Simulation summary

At the RPBE on rescaled r2SCAN geometries level, a freestanding [100]-oriented nanowire, 1.2 nm in diameter, of TaP (tantalum monophosphide) (space group I4₁md) (24 atoms per unit cell, composition Ta₁₂P₁₂) (remark: not checked against measurements) shows an energy ΔE above the bulk crystalline phase (T = 0 K) of 0.764 eV per atom and an excess energy normalized by the nominal surface area at 0 K of 2.30 J/m2.
According to GGA-PBEsol, a freestanding [110]-oriented nanowire, 0.85 nm in diameter, of CoAl (cobalt monoaluminide) (space group Pm3̄m) (20 atoms per unit cell, composition Al₁₀Co₁₀) (remark: not checked against measurements) has an energy ΔE above the bulk crystalline phase (T = 0 K) of 1.002 eV per atom and an excess energy normalized by the nominal surface area at 0 K of 3.02 J/m2.